Calculated properties

## reduced-density amorphous InGaZnO4 (ρ = 5.53 g cm⁻³), O atom (neighbours Ga at 1.83 Å (which has 4 O), Zn at 1.91 Å (3 O), Zn at 1.91 Å (4 O); 2.93 Å from the defect) at an O vacancy holding two H (charge +1; as two H on metals; the missing O was bonded to 1 Ga and 2 Zn; nearest metals Zn at 1.8 Å, Ga at 2.2 Å, Zn at 2.5 Å, Zn at 3.3 Å and Ga at 3.7 Å)
DFT-r2SCAN results
remark: a learned potential made the glass; the structure isn't a minimum in HSE06; this form is never the stable one in HSE06
site-projected s spin magnetisation (PAW sphere): 0.001 electrons
atomic p spin population (PAW sphere): 0.067 electrons